We ran DFT (PBEsol) on Sr/W co-substituted Pca2₁ ZrO$_2$ (Sr on 6.25% of cation sites, W on 6.25% of cation sites) (cell and ions relaxed to zero stress, single Zr$_{28}$Sr$_2$W$_2$O$_{64}$ SQS cell, single-domain state, 1 along the long axis, 3 along P measured from the fluorite phase) (remark: not checked against measurements) and found that its e33 piezoelectric coefficient is -1.84 C m⁻², its e31 piezoelectric coefficient is -2.09 C m⁻², its e32 piezoelectric coefficient is -1.83 C m⁻², its e15 piezoelectric coefficient is -0.27 C m⁻² and its e24 piezoelectric coefficient is 0.82 C m⁻².
When Ge/Ti co-substituted Pca2₁ ZrO$_2$ (Ge on 6.25% of cation sites, Ti on 6.25% of cation sites) (cell and ions relaxed to zero stress, single Zr$_{28}$Ge$_2$Ti$_2$O$_{64}$ SQS cell, single-domain state, 1 along the long axis, 3 along P measured from the fluorite phase) is calculated with HSE06 hybrid DFT (remark: not checked against measurements; the polar phase is strongly distorted), the e33 piezoelectric coefficient is -2.12 C m⁻², the e31 piezoelectric coefficient is -2.61 C m⁻², the e32 piezoelectric coefficient is -1.41 C m⁻², the e15 piezoelectric coefficient is -0.42 C m⁻² and the e24 piezoelectric coefficient is 0.75 C m⁻².